r2SCAN+D3(BJ)-ATM predicts that MgSiS3 (R-3) has a lowest optical phonon at the zone centre (negative if imaginary) of 161.6 cm⁻¹, a mean electronic relative permittivity of 6.498, a long-wavelength refractive index (mean over directions) of 2.549 and a birefringence (extraordinary less ordinary index) of -0.108.
PET-OMat-S (machine-learned potential) predicts that InGa₂PBi₂ (No. 119) has a lowest optical phonon at the zone centre (negative if imaginary) of 23.89 cm⁻¹.
r2SCAN meta-GGA predicts that SrCu₂SiS₄ (No. 121) has a lowest optical phonon at the zone centre (negative if imaginary) of 57.49 cm⁻¹, a mean electronic relative permittivity of 6.305 and a long-wavelength refractive index (mean over directions) of 2.511.
HSE06+D3(BJ) gives ZnThBr₆ (No. 12) a lowest optical phonon at the zone centre (negative if imaginary) of 44.07 cm⁻¹.
vdW-DF-cx gives L12 Pt₃Ge (No. 221) a lowest optical phonon at the zone centre (negative if imaginary) of 67.87 cm⁻¹.
PET-OMAD-S+D3(BJ) (machine-learned potential) predicts that Ba₂La₄SO₇ (No. 160) ((0001) in-plane biaxial strain of +4.5%, no out-of-plane cell relaxation) has a lowest optical phonon at the zone centre (negative if imaginary) of -37.04 cm⁻¹.
r2SCAN meta-GGA gives Sc₂ZnGeO₆ (No. 146) a lowest optical phonon at the zone centre (negative if imaginary) of 105.0 cm⁻¹.
DFT-LDA gives aluminum monosulfide (AlS) (No. 194) a lowest optical phonon at the zone centre (negative if imaginary) of 26.92 cm⁻¹.
r2SCAN meta-GGA gives NbSiP (No. 129) a lowest optical phonon at the zone centre (negative if imaginary) of 107.6 cm⁻¹.
DFT (PBEsol) predicts that ordered MoGe₀.₅Si₁.₅ (No. 123) has a lowest optical phonon at the zone centre (negative if imaginary) of 164.5 cm⁻¹, a resistivity from phonons at 300 K (in the basal plane) of 19.84 μΩ cm, a resistivity from phonons at 300 K (along c) of 13.91 μΩ cm, an electron-phonon coupling constant λ of 0.097 and an electrons' mean free path at 300 K of 32.12 nm.
HSE06 hybrid DFT gives AlB2-type scandium diboride (under biaxial strain of +0.8% in the (0001) plane) a lowest optical phonon at the zone centre (negative if imaginary) of 417.1 cm⁻¹.
r2SCAN meta-GGA gives TiIrP (F-43m) a lowest optical phonon at the zone centre (negative if imaginary) of 255.1 cm⁻¹, a mean lattice thermal conductivity at 300 K of 22.80 W/(m K) and a mean lattice thermal conductivity at 300 K with a single isotope of each element of 23.39 W/(m K).
DFT (PBEsol) predicts that ZrAg₂In (No. 216) has a lowest optical phonon at the zone centre (negative if imaginary) of 111.7 cm⁻¹, an electron-phonon coupling constant λ of 0.454 and an electrons' mean free path at 300 K of 5.388 nm.
MACE-MPA-0 (machine-learned potential) gives ordered Co₂NiAl₀.₅In₂.₅ (No. 139) a lowest optical phonon at the zone centre (negative if imaginary) of 83.59 cm⁻¹.
HSE12s gives FeCd2Ag (P4/mmm) (+3% biaxial strain in the (001) plane, other dimensions held) (remark: doubtful) a lowest optical phonon at the zone centre (negative if imaginary) of 63.66 cm⁻¹.
DFT (PBEsol) gives Ca4Pd4ZnAg (C2/m) a lowest optical phonon at the zone centre (negative if imaginary) of 58.11 cm⁻¹.
DFT-LDA gives InAl3P3Sb (Pmm2) (-1.5% biaxial strain in the (001) plane) a lowest optical phonon at the zone centre (negative if imaginary) of 60.05 cm⁻¹.
HSE06+D3(BJ) predicts that LaY₂F₃At₆ (No. 8) has a lowest optical phonon at the zone centre (negative if imaginary) of 52.85 cm⁻¹.
CHGNet 0.3.0 (machine-learned potential) gives BaNi₂P₂ (No. 139) a lowest optical phonon at the zone centre (negative if imaginary) of 71.24 cm⁻¹.
r2SCAN meta-GGA predicts that ordered In₀.₂₅Ga₀.₅Al₀.₂₅As (No. 82) has a lowest optical phonon at the zone centre (negative if imaginary) of 75.96 cm⁻¹.
PET-MAD-S 1.6 (machine-learned potential) gives Ba4S3O (C2/m) a lowest optical phonon at the zone centre (negative if imaginary) of -53.50 cm⁻¹.
SevenNet-l3i5 (machine-learned potential) gives Zr2Fe2Al (Immm) (+3% uniaxial strain along [100]) a lowest optical phonon at the zone centre (negative if imaginary) of 133.0 cm⁻¹.
PET-OMat-S (machine-learned potential) predicts that CdSnZn2Te4 (I-4) has a lowest optical phonon at the zone centre (negative if imaginary) of 44.45 cm⁻¹.
DFT (PBEsol) gives CsAgCaH₄ (No. 107) a lowest optical phonon at the zone centre (negative if imaginary) of -586.8 cm⁻¹, a mean electronic relative permittivity of 5.240 and a long-wavelength refractive index (mean over directions) of 2.289.